Computed values

According to r2SCAN, L12 PtCu₃ has a density of states within about 0.4 eV of the Fermi energy of 0.457 states/eV per atom.

At the PBEsol level, gadolinium on the protactinium site in protactinium dioxide (PaO₂) in No. 225 (1 in 8) shows a length of lattice vector a of 5.393 Å, an average distance from the impurity site to the 8 nearest atoms of 2.404 Å and a lattice volume change on a per-atom basis of 0.054 %.

According to vdW-DF-C09, molybdenum on the silicon site in FeSi-type ruthenium monosilicide in No. 198 (1 in 16) (remark: doubtful: it includes the strain energy of another functional's geometry) has a substitution energy of 2.10 eV.

At the r2SCAN level, Au₅Ag₆Cu in No. 71 shows a volume of 16.9 Å³/atom.